Simulation summary

- pristine Ag(111), ordered monolayer of the carboxylic acid C12H22O2 (R-COOH → RCOO* + ½ H2, R = undec-10-enyl), 5.56 molecules per nm², 2 per cell: r²SCAN+rVV10 on rev-vdW-DF2 geometries (remark: not checked against measurements) average reaction energy per adsorbate (uncoated surface and gas as reference, negative = favourable) -1.38 eV, substrate work function before coating 4.53 eV
- Li-Ti co-doped h-BN-like AlN (8.33% Li, 16.7% Ti of cation sites), constrained to be planar, stress-free, one quasi-random Al36Ti8Li4N48 cell: r²SCAN+rVV10 effective CN of Al 4.7, mean bond length around Al 1.949 Å, effective CN of Ti 4.7, mean bond length around Ti 1.975 Å, effective CN of Li 4.8, mean bond length around Li 2.064 Å
- OH/H-terminated AlN(10$\bar{1}$0) (one OH on each top-layer Al, one H on each top-layer N), Cl atom (bonded to Si; one of 4 alike) of intact adsorbed SiCl4, coverage 1.08 per nm²: PBEsol ΔSCF on r²SCAN+rVV10 geometries (remark: its lab check passed, but had no case like this; the surface is metastable, as it has a lower form; at best metastable, as a reacted form is lower) Cl 2p3/2 core-level binding energy (CLBE, from the surface's pre-adsorption vacuum level, aligned to one measured peak) 203.17 eV
- C at the Σ9 (114)[1$\bar{1}$0] symmetric tilt grain boundary in fcc Ir, 0.8 solute atoms per nm²: RPBE (remark: the same calculation in r2SCAN missed its lab check; a lower structure may exist) segregation energy at the most favorable segregation site, referenced to the lowest-energy bulk Ir site (negative means segregation is favorable) -1.55 eV
- diamond (C), Be substitutional ($\mathrm{Be_{C}}$), charge -1, spin 1/2, about C3v symmetry, nucleus: Be with 4 C at 1.63 to 1.79 Å, part of the defect, 1.79 Å from the atom with the most spin: DD-PBE0 on HSE06 geometries ⁹Be Fermi contact parameter 0.56 MHz, axial component b of the beryllium-9 hyperfine tensor (A∥ = A$_{iso}$ + 2b) -3.66 MHz, beryllium-9 nuclear quadrupole coupling constant (NQCC) 1.99 MHz, net unpaired spin inside the atomic Voronoi polyhedron 0.111 electrons
- adsorbed MoO$_{2}$Br$_{2}$ on tetragonal MoSi$_{2}$(112) (Si termination, 6.5 Br/nm² preadsorbed), 1.24 nm² cell: rev-vdW-DF2 (remark: the surface itself rearranges; it may split as it lands; the layer has a lower arrangement that the search missed) net Bader charge of the adsorbate -2.46 e, ΔΦ$_{ads}$ -0.13 eV, highest adsorbate normal-mode frequency (harmonic approximation) 653 cm-1
- reaction Ru(dmbd)(CO)3* → Ru(dmbd)(CO)2* + CO* on Al-terminated RuAl(100) precovered with 1.9 CH3CH(CH2)CH3 per nm², 1.61 nm² cell, dmbd: 2,3-dimethylbutadiene: RPBE//rev-vdW-DF2 (remark: the saddle has no imaginary mode on a rigid slab; the reactant is unbound in this method, so this means little) forward barrier E$_{a}$,fwd, referenced to the adsorbed reactant 0.74 eV
- HfZrO4 (Pc), C on O's site, on the O site with 2 Hf + 2 Zr neighbours at a mean 2.19 Å, net spin 1 μB at charge +3 and 0 μB at charge +2: r2SCAN (remark: it has rearranged away from the named sites; the host also self-traps holes; such barriers missed their lab check, and real ones can be far lower) classical h⁺ capture barrier (CCD curve crossing, q$_{initial}$ = +2) 0.27 eV, Marcus barrier for hole capture in charge state +2 0.28 eV
- the aqueous cleavage of the Si-Ge bond of SiH2(GeH3)-GeH3 (a cluster model of SiGe) by HF2⁻, 4 further explicit waters, etchant at 1 mol/L, associative path: r²SCAN-D4/SMD//B3LYP-D4 (remark: this method missed its lab check) G(product complex) − G(separated reactants) at 25 °C -37.0 kJ mol⁻¹
- Si–N bond-breaking reaction between HF and SiF$_{2}$-NH in the Si3N4 model ring SiF$_{2}$NH(SiH$_{2}$NH) under aqueous conditions, 3 further explicit waters, etchant at 1 mol/L, associative path: PBE0-D3(BJ)/SMD//B3LYP-D4 (remark: this method missed its lab check; in ωB97M-V/SMD it lies below a neighboring minimum, so is no barrier from that side) Gibbs energy ΔG at 25 °C of transition state 2 (2 hydrogen transfers) referenced to infinitely separated reactants 10.8 kJ mol⁻¹, Gibbs energy ΔG of the Si–N bond-breaking transition state TS3 at 25 °C referenced to infinitely separated reactants -68.6 kJ mol⁻¹
- B4 ZnO, complex formed by a N-for-O substitution and a Cu-for-Zn substitution ($\mathrm{N_{O}}$–$\mathrm{Cu_{Zn}}$), in its lowest form at each charge: HSE06 (remark: not checked against measurements) (+2/0) charge transition level above the VBM at -1.5% hydrostatic volume change 0.704 eV, (+2/0) charge transition level above the VBM at +1.5% hydrostatic volume change 0.952 eV, ε(+2/0) − E$_{VBM}$ at -2% biaxial (001) strain 0.555 eV, ε(+2/0) − E$_{VBM}$ at +2% biaxial (001) strain 1.128 eV, ε(+2/0) − E$_{VBM}$ for the lowest-energy orientation under [100] uniaxial stress at -1% strain 0.765 eV, ε(+2/0) − E$_{VBM}$ for the lowest-energy orientation under [100] uniaxial stress at +1% strain 0.845 eV
- clean (110) surface of GaAs, O atom (bonded to 2 O) of intact adsorbed O3, coverage 0.74 per nm²: HSE06 ΔSCF on r²SCAN+rVV10 geometries (remark: not checked against measurements; at best metastable, as a reacted form is lower; a bond of the surface opens; less sure, as electrons probably drifted into a level that the hole pulls down) O 1s CLS vs. O bonded to 2 O in gas-phase O$_{3}$ -8.96 eV
- In-Ga-Zn oxide (amorphous, 1:3:6 metal atomic ratio), Zn atom (bonded to 4 O; 2.33 Å from the defect) at interstitial H (charge +1; as a hydroxyl; nearest metals Zn at 2.3 Å, Zn at 2.4 Å, Ga at 2.5 Å, Zn at 2.6 Å and Ga at 2.7 Å): HSE06 on r²SCAN geometries (remark: such values missed their lab check; a learned potential made the glass) ⁶⁷Zn NMR quadrupolar coupling parameter C_Q 17.1 MHz
- (CH$_{3}$)$_{3}$CNH$_{2}$(ads) → (CH$_{3}$)$_{3}$CNH(ads) + H(ads) on Mo(110) at a F precoverage of 10.7 nm⁻², 1.12 nm² cell: harmonic transition-state theory on optB88-vdW//rev-vdW-DF2 (remark: the same calculation in rev-vdW-DF2 missed its lab check on clean surfaces' barriers; the layer rearranges into a higher form than its reference, and a lower one may exist; the layer has a lower arrangement that the search missed; may be too fast, as any rise to the separated fragments isn't counted) base-10 logarithm of the forward reaction rate constant in s⁻¹ at 200 °C 2.3, base-10 logarithm of the forward reaction rate constant in s⁻¹ at 300 °C 4.1, base-10 logarithm of the forward reaction rate constant in s⁻¹ at 400 °C 5.4
- Ni substituting for Si at the (131) twin boundary in C54 TiSi2, most stable site, one solute atom per 0.73 nm², with a the shortest axis and c the longest: r2SCAN minimum Ni-Si distance from the solute 2.32 Å, minimum Ni-Ti distance from the solute 2.50 Å, net Bader charge of the Ni solute -0.69 e, Voronoi volume of the Ni solute 13.0 Å^3
- non-crystalline Ga-Zn oxide of metal composition Ga:Zn = 2:1, Ga atom (neighbours O at 1.89, 1.91, 1.94 and 2.01 Å; H at 1.64 Å; nearest metal Zn at 2.91 Å; 1.64 Å from the defect) at an O vacancy holding one H (charge -1; as H on metal; the missing O was bonded to 3 Ga; nearest metals Ga at 1.5 Å, Ga at 2.0 Å, Zn at 2.7 Å, Ga at 2.8 Å and Zn at 3.4 Å): r2SCAN (remark: such values missed their lab check; a learned potential made the glass; metals trap two of the electrons) gallium-71 quadrupolar coupling C_Q -13.9 MHz, η (EFG) 0.54